Simulation summary

| Crystal | Symmetry | Case | Method | Remark | Result |
|---|---|---|---|---|---|
| TaNbAgS₄ | - | point defect Vac_Ta× in a sheet, supercell size: 28 atoms | r²SCAN | - | height between the outermost atoms 10.39 Å; mean outward shift of the defect site's first shell of neighbours 0.020 Å; largest shift of a host atom 0.180 Å |
| WMoVSe6 | - | neutral Mo-on-Se antisite (next to 2 Mo and 1 W) in a sheet, 27-atom cell | r²SCAN | doubtful | height between the outermost atoms 3.498 Å; mean outward shift of the defect site's first shell of neighbours 0.030 Å; largest shift of a host atom 0.180 Å |
| NbMoSe4 | - | neutral Se vacancy (next to 2 Mo and 1 Nb) in a sheet, 36-atom cell | r²SCAN | - | height between the outermost atoms 3.407 Å; mean outward shift of the defect site's first shell of neighbours 0.209 Å; largest shift of a host atom 0.545 Å |
| InGa₃Se₃S | - | point defect Vac_S× in a sheet, supercell size: 48 atoms | HSE06 | - | height between the outermost atoms 5.104 Å; mean outward shift of the defect site's first shell of neighbours -0.171 Å; largest shift of a host atom 0.455 Å |
| Hf₃ZrS₂Se₆ | - | point defect Vac_Se× (site 6 of 6) in a sheet, supercell size: 36 atoms | r²SCAN | - | height between the outermost atoms 3.436 Å; mean outward shift of the defect site's first shell of neighbours 0.381 Å; largest shift of a host atom 0.404 Å |
| GaAlSe3 | - | neutral Al-on-Ga antisite in a sheet, 60-atom cell | r²SCAN | - | height between the outermost atoms 7.194 Å; mean outward shift of the defect site's first shell of neighbours -0.015 Å; largest shift of a host atom 0.041 Å |
| Pt₃NiO₈ | - | point defect Ni_Pt× in a sheet, supercell size: 36 atoms | GGA-PBEsol | - | height between the outermost atoms 1.927 Å; mean outward shift of the defect site's first shell of neighbours -0.102 Å; largest shift of a host atom 0.117 Å |
| Hf₃Ti₂S₄Se₆ | - | point defect Vac_S× (site 2 of 4) in a sheet, supercell size: 30 atoms | r²SCAN | - | height between the outermost atoms 3.473 Å; mean outward shift of the defect site's first shell of neighbours 0.362 Å; largest shift of a host atom 0.390 Å |
| CoC₄N₂H₈O₄ | C2/m, No. 12 | two-dimensional structure, 2 monolayers | HSE06+D3 | - | height between the outermost atoms 6.582 Å; mean spacing of the layers 4.147 Å |
| HfSSe | - | point defect Vac_Hf× (next to 2 S and 4 Se) in a sheet, supercell size: 36 atoms | r²SCAN | - | height between the outermost atoms 3.873 Å; mean outward shift of the defect site's first shell of neighbours -0.266 Å; largest shift of a host atom 0.753 Å |
| BiSbSeTe2 | - | Br substituting for Te (next to 3 Bi) in a sheet, 7.14% Br | r²SCAN | - | height between the outermost atoms 7.065 Å; mean distance from the doped site to its 3 nearest neighbours 3.103 Å; change in area per atom 1.915 % |
| Sb2S3 | - | neutral Sb vacancy (site 2 of 2) in a sheet, 30-atom cell | GGA-PBEsol | - | height between the outermost atoms 3.493 Å; mean outward shift of the defect site's first shell of neighbours 0.154 Å; largest shift of a host atom 0.809 Å |
| SnO (tin monoxide) | - | point defect N_O in a sheet, 12.5% N substitution | r²SCAN | - | height between the outermost atoms 2.437 Å; mean distance from the doped site to its 4 nearest neighbours 2.196 Å; change in area per atom 1.441 % |
| Mo4S5Se2Te | - | neutral Se vacancy (site 2 of 2) in a sheet, 36-atom cell | r²SCAN | - | height between the outermost atoms 3.754 Å; mean outward shift of the defect site's first shell of neighbours -0.031 Å; largest shift of a host atom 0.118 Å |
| HBiSe₂O₆ | - | point defect Vac_O× (site 5 of 6) in a sheet, supercell size: 30 atoms | HSE06 | - | height between the outermost atoms 5.103 Å; mean outward shift of the defect site's first shell of neighbours -0.464 Å; largest shift of a host atom 0.539 Å |
| Ni₃GaTe₂ | - | point defect Sn_Ga in a sheet, 11.1% Sn substitution | r²SCAN | - | height between the outermost atoms 4.984 Å; mean distance from the doped site to its 3 nearest neighbours 2.404 Å; change in area per atom 1.095 % |
| ZrS2 | - | Se substituting for S in a sheet, 5.56% Se | HSE06 | - | height between the outermost atoms 3.064 Å; mean distance from the doped site to its 3 nearest neighbours 2.694 Å; change in area per atom 0.456 % |
| ScOI (scandium oxyiodide) | - | point defect Br_I (2-fold site) in a sheet, 12.5% Br substitution | HSE06 | - | height between the outermost atoms 6.458 Å; mean distance from the doped site to its 2 nearest neighbours 2.687 Å; change in area per atom -0.529 % |
| Hf₂SnS₆ | - | point defect Vac_Hf× in a sheet, supercell size: 36 atoms | HSE06 | - | height between the outermost atoms 4.005 Å; mean outward shift of the defect site's first shell of neighbours -0.261 Å; largest shift of a host atom 0.770 Å |
| Zr2VSe6 | - | neutral Zr-on-V antisite in a sheet, 36-atom cell | r²SCAN | - | height between the outermost atoms 3.208 Å; mean outward shift of the defect site's first shell of neighbours 0.126 Å; largest shift of a host atom 0.130 Å |
| HfTiVSe6 | - | neutral Se vacancy (next to 2 Ti and 1 V) in a sheet, 27-atom cell | r²SCAN | - | height between the outermost atoms 3.226 Å; mean outward shift of the defect site's first shell of neighbours 0.334 Å; largest shift of a host atom 0.392 Å |
| Hf₂S₃Te | - | point defect Vac_Hf× (4-fold site) in a sheet, supercell size: 36 atoms | r²SCAN | - | height between the outermost atoms 3.657 Å; mean outward shift of the defect site's first shell of neighbours 0.175 Å; largest shift of a host atom 0.443 Å |
| PdZrWSe₆ | - | point defect W_Se× (site 3 of 6) in a sheet, supercell size: 27 atoms | r²SCAN | - | height between the outermost atoms 4.147 Å; largest shift of a host atom 0.685 Å |
| In6Ga2TeSe7 | - | neutral Te-on-Ga antisite (next to 1 In, 1 Se and 2 Te) in a sheet, 32-atom cell | r²SCAN | - | height between the outermost atoms 6.144 Å; mean outward shift of the defect site's first shell of neighbours 0.418 Å; largest shift of a host atom 1.113 Å |
| Bi₂S₂Se | - | point defect Bi_S× in a sheet, supercell size: 35 atoms | r²SCAN | - | height between the outermost atoms 7.453 Å; mean outward shift of the defect site's first shell of neighbours -0.021 Å; largest shift of a host atom 0.080 Å |
| Bi₂Se₂Te | - | point defect S_Se (3-fold site) in a sheet, 12.5% S substitution | HSE06 | - | height between the outermost atoms 7.095 Å; mean distance from the doped site to its 3 nearest neighbours 2.740 Å; change in area per atom -0.590 % |
| NbSe₂I₂ | - | point defect Vac_Se× (site 1 of 2) in a sheet, supercell size: 30 atoms | r²SCAN | - | height between the outermost atoms 4.563 Å; largest shift of a host atom 1.273 Å |
| Zr₂TiTe₆ | - | point defect Vac_Te× (next to 2 Ti and 1 Zr) in a sheet, supercell size: 27 atoms | r²SCAN | - | height between the outermost atoms 3.677 Å; mean outward shift of the defect site's first shell of neighbours 0.368 Å; largest shift of a host atom 0.400 Å |
| MnPt₂Se₆ | - | point defect Se_Pt× in a sheet, supercell size: 27 atoms | r²SCAN | - | height between the outermost atoms 2.891 Å; mean outward shift of the defect site's first shell of neighbours 0.124 Å; largest shift of a host atom 0.139 Å |
| CeH₂P₂O₆ | P-3m1, No. 164 | two-dimensional structure, 2 monolayers | r2SCAN+D3(BJ) | - | height between the outermost atoms 11.54 Å |
| HfTe₅ (hafnium pentatelluride) | - | point defect Vac_Te× (site 3 of 5) in a sheet, supercell size: 30 atoms | HSE06 | - | height between the outermost atoms 4.621 Å; mean outward shift of the defect site's first shell of neighbours -0.085 Å; largest shift of a host atom 1.254 Å |
| ErHCl | R-3m, No. 166 | two-dimensional structure, 2 monolayers | rVV10 | - | height between the outermost atoms 15.25 Å; mean spacing of the layers 9.068 Å |